r2SCAN meta-GGA gives Ru3ThY2 [P-3m1, trigonal] a per-atom electron population of the occupied Y(4d) states of 1.9, a DOS-weighted average of E − EF over occupied Y 4d states of -2.09 eV, a per-atom electron population of the occupied Th(6d) states of 2.8, a DOS-weighted average of E − EF over occupied Th 6d states of -2.50 eV, a per-atom electron population of the occupied Th(5f) states of 0.6 and a DOS-weighted average of E − EF over occupied Th 5f states of -1.59 eV.